Calculated properties

1. α-quartz SiO2 (No. 154), H in an interstitial position paired with H in an interstitial position, charge -1, spin 1/2, about C2 symmetry, nucleus: O with 2 Si at 1.58 to 1.73 Å, 2.23 Å from the atom with the most spin, mean of 2 alike: r²SCAN on HSE06 geometries (remark: this charge is never the stable one) quadrupole coupling eQVzz/h of ¹⁷O -4.46 MHz, net spin on the atom (in its Voronoi cell) 0.026 electrons
2. polar orthorhombic (Pca21) Hf0.5Zr0.5O2 with Ti on 3.12% of the cation sites, zero external stress, random alloy modelled by one Zr16Hf15TiO64 SQS: r²SCAN+rVV10 density 8.102 g/cm³, effective polar phonon frequency 304 cm-1
3. [Zn(H2O)6]²⁺ + S2O3²⁻ = [Zn(S2O3)(H2O)5] + H2O (aqueous), ligand, in any protonation state: thiosulfate: ωB97M-V/SMD//B3LYP-D4 with no outer waters (remark: this method missed its lab check; the method's mean absolute error on like measurements is 8.1 log units) log10 of the binding constant at 25 °C 10.4, standard Gibbs energy of reaction at 25 °C -59.2 kJ/mol
4. Ir(EtCp)(cod) adsorbed on Ir(111) precovered with 3.7 NH per nm², 1.61 nm² cell, cod: 1,5-cyclooctadiene: RPBE//rev-vdW-DF2 (remark: the same calculation in rev-vdW-DF2 missed its lab check on clean surfaces; the search may have missed a lower arrangement of the layer; it binds differently on the clean surface) change in adsorption energy from the clean surface (positive if weaker) 0.11 eV
5. low-density non-crystalline InGaZnO4 (mass density 4.75 g/cm³), O atom (bonded to 2 In and 2 Zn; 3.79 Å from the defect) at an O vacancy holding two H (charge +2; as one H on metal and a hydroxyl; the missing O was bonded to 2 In, 1 Ga and 1 Zn; nearest metals Zn at 2.0 Å, Ga at 2.1 Å, In at 2.6 Å, In at 2.7 Å and Ga at 3.3 Å): HSE06 on r²SCAN geometries (remark: such values missed their lab check; a learned potential made the glass) quadrupole coupling C_Q of ¹⁷O 2.79 MHz
6. a rearranged form of fluorinated monoclinic ZrO2(-111), with F, after adsorbing 4.5 HF per nm², 1.33 nm² cell: r²SCAN+rVV10 (remark: a rebuilt layer, which a real surface needn't reach) mean Bader charge before the modification (lifted surface Zr bonded to 2 F of the added atoms) 2.73 e, mean Bader charge after the modification (lifted surface Zr bonded to 2 F of the added atoms) 2.85 e, mean length of the intact back bonds to F before the modification (lifted surface Zr bonded to 2 F of the added atoms) 2.236 Å, mean length of the intact back bonds to F after the modification (lifted surface Zr bonded to 2 F of the added atoms) 2.149 Å
7. hybrid organosilica glass (SiCOH) with CH2 substituted for one in four bridging oxygens (simulation cell Si32C16O48H32), one H2 molecule: PBE0-D3(BJ) on r²SCAN+rVV10 geometries (remark: not checked against measurements; the glass is a bond-switching model) solution energy at the lowest site (from the free gas, negative if bound, median over 5 cells) -0.14 eV
8. surface reaction CoCl2* + Si* ⟶ CoCl* + SiCl* on the Co(0001) slab: harmonic transition-state theory on rev-vdW-DF2 (remark: this method missed its lab check on barriers; the saddle is only one stage's, and another may be higher; DFT didn't follow the whole path) log10 of the forward rate constant in s⁻¹ (200 °C, per site at unit coverages) 9.1, log10 of the forward rate constant in s⁻¹ (300 °C, per site at unit coverages) 9.8, log10 of the forward rate constant in s⁻¹ (400 °C, per site at unit coverages) 10.3, log10 of the backward rate constant in s⁻¹ (300 °C, per site at unit coverages) 10.5
9. amorphous In-Ga-Zn oxide (In:Ga:Zn = 4:1:1), O atom (bonded to 2 In and 1 Ga; 3.87 Å from the defect) at interstitial H (charge -1; as a hydroxyl; nearest metals In at 2.3 Å, Zn at 2.4 Å, In at 2.5 Å, Zn at 2.5 Å and In at 2.7 Å): r²SCAN (remark: not checked against measurements; a learned potential made the glass; it may ionize in a larger cell; metals trap two of the electrons, and in HSE06 such forms are almost never as stable as charge +1; without the cell's charged background, about 0.2 eV higher per unit of positive charge; with the core hole its sign may differ) initial-state O 1s binding-energy shift (relative to its element's mean in the defect-free film) -0.16 eV, initial-state O 1s binding-energy shift (relative to the same atom without the defect) -0.11 eV
10. gaseous MoO2(NEtMe), name: (ethylmethylamido)dioxomolybdenum: binary-encounter-Bethe (BEB) theory on Hartree-Fock orbitals with an ωB97M-V threshold (remark: not checked against measurements; Hartree-Fock's electronic state may differ from DFT's) electron-impact ionization rate coefficient (Maxwellian electrons, kT = 2 eV) 2.8e-16 m³/s, electron-impact ionization rate coefficient (Maxwellian electrons, kT = 3 eV) 2.3e-15 m³/s, electron-impact ionization rate coefficient (Maxwellian electrons, kT = 5 eV) 1.6e-14 m³/s, electron-impact ionization rate coefficient (Maxwellian electrons, kT = 10 eV) 9.5e-14 m³/s
11. atomic Cl on Cl-precovered Rh(111) (4.0 Cl/nm²), lateral cell area: 1.01 nm²: RPBE//rev-vdW-DF2 (remark: the same calculation in rev-vdW-DF2 missed its lab check on clean surfaces) adsorption energy (negative if bound) -2.56 eV, change in adsorption energy from the clean surface (positive if weaker) 0.39 eV
12. wurtzite BeO (P63mc), N on O's site: r²SCAN with HSE06 band edges (remark: this method missed its lab check) lowest stable charge -1 e
13. hydrogen-covered silicon (001)-2×1 surface with its in-plane lattice parameter changed by +1.5%, reaction GeH4(g) + H* → GeH3* + H2(g) (exchange with a surface group; the molecule's Ge atom gives one of its own H atoms to the leaving group, and takes the surface's) at a surface Si atom, lateral cell area of 2.44 nm²: ωB97M-V//r²SCAN+rVV10 (remark: not checked against measurements; a lower path may exist) activation barrier (from the adsorbed state) 2.33 eV, transition-state energy (relative to the separated reactants) 2.05 eV, reverse barrier (from the adsorbed products) 2.34 eV, overall barrier (largest rise from any state to a later one, desorption included) 2.33 eV
14. the gas-phase protolysis WCl5 + CH3OH → W(CH3O)Cl4 + HCl: transition-state theory with Eckart tunneling on PW6B95-D3(BJ)//ωB97X-D3(BJ) (remark: the same calculation in ωB97M-V missed its lab check on rates; overstated, as the saddle lies below the reactants; strong spin-orbit coupling is left out) log10 of the rate constant in cm³ molecule⁻¹ s⁻¹ (100 °C, high-pressure limit) -13.7, log10 of the rate constant in cm³ molecule⁻¹ s⁻¹ (200 °C, high-pressure limit) -13.7, log10 of the rate constant in cm³ molecule⁻¹ s⁻¹ (300 °C, high-pressure limit) -13.7, log10 of the rate constant in cm³ molecule⁻¹ s⁻¹ (400 °C, high-pressure limit) -13.7
15. model of the native oxide film on cobalt, wurtzite CoO(0001) with bridging OH at a surface density of 5.7 nm⁻², reaction O-H* + Ru(EtCp)2 → O-Ru(EtCp)* + EtCpH (Ru(EtCp)2 = bis(ethylcyclopentadienyl)ruthenium) at a full inhibitor layer of butanethiol (bound by BuSH + OH* → C4H9S* + H2O; 5.7 per nm²), less one molecule per cell,, slab cell with a surface area of 1.40 nm²: r²SCAN+rVV10 (remark: not checked against measurements; a structure isn't fully relaxed; from a constrained structure, not a true saddle) transition-state energy (relative to the separated reactants) 5.76 eV, activation barrier (from the adsorbed state) 6.37 eV, shift of the transition-state energy by the inhibitor (inhibited less uninhibited surface, each at its best site) 4.93 eV
16. amorphous In-Ga-Zn oxide (In:Ga:Zn = 1:2:1), In atom (bonded to 5 O at 2.07 to 2.22 Å), defect-free, quenched sample 1: r²SCAN (remark: such values missed their lab check, which had only other elements; a learned potential made the glass) quadrupole coupling C_Q of ¹¹⁵In 156 MHz, field-gradient asymmetry η 0.65
17. O2 adsorbed on bare bixbyite In2O3(111), coverage 0.56 per nm², intact: r²SCAN+rVV10 deformation energy of the surface 0.00 eV, deformation energy of the adsorbate 0.00 eV, interaction energy of the deformed adsorbate and surface -0.27 eV, nonlocal dispersion term of the adsorption energy -0.13 eV, zero-point energy change on adsorption 0.02 eV, highest harmonic wavenumber of the adsorbate 1591 cm-1
18. amorphous SiC:H dielectric whose H atomic fraction is 42% (represented by Si40C44H60), reaction Si-Si + NH3 → Si-NH2 + H-Si of one molecule with one Si-Si bond, one representative reaction site, Si(a)–Si(b) = 2.33 Å, attacked Si(a) bonded to 1 H, 1 C, 2 Si, leaving Si(b) bonded to 3 C, 1 Si, ∠Si(a)–Si(b)–X = 99°, 103°, 114°: r²SCAN+rVV10 (remark: the glass is a bond-switching model) zero-point correction to the transition-state energy (relative to the free gas and the empty glass) -0.06 eV
19. amorphous HfO2 with 6.7×10¹⁴ OH/cm², reaction O-[C5H13O2Si]* + Hf(NMe2)4 → O-Hf(NMe2)3* + [C5H13O2Si]NMe2* (Hf(NMe2)4 = tetrakis(dimethylamido)hafnium) at a full inhibitor layer of trimethoxy(propyl)silane (bound by Si(nPr)(OMe)3 + H* → SiC5H13O2* + CH4O; 2.5 per nm²), less one molecule per cell,, slab cell with a surface area of 1.19 nm²: optB88-vdW//r²SCAN+rVV10 (remark: not checked against measurements; one patch of a glass that a learned potential made; other bonds change too) reaction energy (from the separated reactants to the adsorbed products) -0.56 eV
20. AlN (No. 186), ordered alloy with gallium at a site fraction x = 1/6 on the aluminum sublattice, wurtzite phase, neutral Al5GaN6 cell with P31m symmetry, under uniaxial tensile stress in the [0001] direction: r²SCAN true tensile stress (at 15% tensile strain) 41.0 GPa, true tensile stress (at 16.2% tensile strain) 40.8 GPa, true tensile stress (at 17.5% tensile strain) 29.7 GPa
21. interstitial H atom near the interface of a GeO2 layer on Ge(001), bonded to 2 Ge (charge +1) or 1 Ge (charge -1), 4.2 Å into Ge from interface 1: HSE (remark: one site in one model; a metastable level; this method missed its lab check; includes rebonding) vertical level above valence band of Ge (charge +1 to 0) 0.52 eV, relaxation energy after the vertical transition (charge +1 to 0) 0.14 eV, vertical level above valence band of Ge (charge 0 to +1) 0.23 eV, relaxation energy after the vertical transition (charge 0 to +1) 0.15 eV, mass-weighted displacement ΔQ between the charge states (+1/0) 9.6 amu^½ Å
22. MoOBr(ads) → MoO(ads) + Br(ads) on hexagonal MoSi2(10-11) (Si termination): harmonic transition-state theory on RPBE//rev-vdW-DF2 (remark: the surface itself rearranges) log10 of the forward rate constant in s⁻¹ (200 °C) 4.2, log10 of the forward rate constant in s⁻¹ (300 °C) 5.7, log10 of the forward rate constant in s⁻¹ (400 °C) 6.7, log10 of the backward rate constant in s⁻¹ (300 °C, per site at unit coverages) 8.9
23. reaction of AlH(CH3)2 with Si2H6 to form Al(SiH3)(CH3)2 and SiH4 in the gas phase: transition-state theory with Eckart tunneling on r²SCAN-D4//ωB97X-D3(BJ) (remark: not checked against measurements) log10 of the rate constant in cm³ molecule⁻¹ s⁻¹ (100 °C, high-pressure limit) -21.6, log10 of the rate constant in cm³ molecule⁻¹ s⁻¹ (200 °C, high-pressure limit) -20.0, log10 of the rate constant in cm³ molecule⁻¹ s⁻¹ (300 °C, high-pressure limit) -19.0, log10 of the rate constant in cm³ molecule⁻¹ s⁻¹ (400 °C, high-pressure limit) -18.3
24. formation of Mo(CO)* and NH2* from Mo(NH2)(CO)* on the Mo/N-terminated (001) facet of β-phase Mo2N: RPBE//rev-vdW-DF2 (remark: this method puts whole depositions too far uphill) reaction energy (each species adsorbed separately) 0.80 eV
25. monoclinic HfZrO4 (No. 7), Al replacing Hf, polar orthorhombic phase, Hf and Zr in alternate (001) planes, charge +1, spin 1, about C1 symmetry, nucleus: Zr with 7 O at 2.04 to 2.29 Å, 3.8 Å from the atom with the most spin: DD-PBE0 on HSE06 geometries (remark: a lower, rearranged state exists; the isotropic part is numerically unsure by about 3 MHz; the isotropic part lacks core polarization) isotropic ⁹¹Zr hyperfine coupling a 3.62 MHz
26. Σ79 (10 7 3)[-111] symmetric tilt grain boundary in bcc Mo: r²SCAN (remark: this method missed its lab check) grain boundary energy 2.103 J/m², excess volume per area 0.26 Å
27. amorphous In-Ga-O with In:Ga = 1:1, Ga atom (bonded to 4 O; 3.60 Å from the defect) at an O vacancy holding two H (charge +2; as one H on metal and a hydroxyl; the missing O was bonded to 2 In and 1 Ga; nearest metals Ga at 1.9 Å, In at 2.3 Å, In at 2.3 Å, Ga at 3.6 Å and In at 3.7 Å): HSE06 on r²SCAN geometries (remark: such values missed their lab check; a learned potential made the glass) quadrupole coupling C_Q of ⁷¹Ga 7.3 MHz
28. Rh(acac)(CO) adsorbed on Si-terminated MnP-type RhSi(011) (axes b < a < c), acac: acetylacetonate: r²SCAN+rVV10//rev-vdW-DF2 (remark: the same calculation in rev-vdW-DF2 missed its lab check) formation energy (against Rh(s), CH4(g), H2O(g) and H2(g)) 5.71 eV
29. non-polar orthorhombic (Pbcn) HfO2 with C on 3.12% of the cation sites, stress-free, one quasi-random Hf31CO64 cell: GGA-PBEsol (remark: not checked against measurements) energy relative to the polar Pca21 phase 90.1 meV per formula unit
30. rock salt-type Ga0.75Sc0.25N:Al (8.33% of cations), zero external stress, random alloy modelled by one Ga32Sc12Al4N48 SQS: DFT-LDA (remark: the same calculation in HSE06 missed its lab check) calculated band gap (counting any defect levels) 1.62 eV
31. bare GaAs(110) surface, C atom (bonded to 3 H and C) of intact adsorbed EtOH, at a coverage of 0.74/nm²: r²SCAN on r²SCAN+rVV10 geometries Bader charge of C (ground state) -0.01 e, Bader charge of C (with the core hole, counting its charge) -1.12 e, adsorbate's gain of Bader electrons with the core hole (which overstates the charge transfer) 0.13
32. a stack of α-In2Se3 (fourfold side down), α-In2Se3 (fourfold side down) and α-In2Se3 (fourfold side up) (bottom to top) in AbBcA BaAcB AcBbA stacking, sites lettered from the bottom, anions in capitals: r²SCAN+rVV10 (remark: not checked against measurements; rough, as the gap is nearly or fully closed) share of the conduction band minimum on layer 2 from the bottom 8 %, share of the conduction band minimum on layer 3 from the bottom 1 %